Calculated properties

DFT (PBEsol) run on MgCdHgS3 (No. 115) (remark: without LO-TO splitting) finished: highest optical phonon frequency at Γ = 370 cm⁻¹
r2SCAN meta-GGA run on IrC (P63/mmc) finished: average DOS within approximately ±0.2 eV of the Fermi level = 0.752 states/eV per atom, ⟨vF⟩ = 3.673 10⁵ m/s
HSE06 hybrid DFT run on GeC (No. 166), under biaxial strain of -1.5% in the (10-10) plane finished: calculated Eg = 1.17 eV
DFT-LDA run on Cu3YAl2O6 (No. 12) (remark: doubtful: it includes the strain energy of another functional's geometry) finished: heat of formation = -2.38 eV atom⁻¹
evGW0@r2SCAN run on InGa2P2As (I-4m2), at 1.5 GPa finished: calculated Eg = 1.85 eV
OFR2 run on CrWSb4 (No. 97) finished: average DOS within approximately ±0.4 eV of the Fermi level = 0.631 states/eV per atom, spin polarisation near the Fermi level = -0.29 %, maximum site-projected spin moment = 2.842 Bohr magnetons, mixing energy relative to CrSb2 and WSb2 in the I4/mcm structure = -17.11 meV per atom
DFT (PBEsol) run on WRuIrCo (Pmmm) finished: ρ(300 K) = 9.8 uOhm cm
DFT (PBEsol) run on TaZn3 (No. 123) finished: stiffness matrix element C33 = 151.1 GPa, stiffness matrix element C44 = 101.8 GPa, orientationally averaged unscreened plasma frequency = 5.021 eV, ωp (basal plane) = 5.662 eV, Drude plasma frequency for light polarized along c = 3.393 eV, direction-averaged resistivity scaling figure of merit (ρ0λ) = 15.98 10⁻¹⁶ Ω m²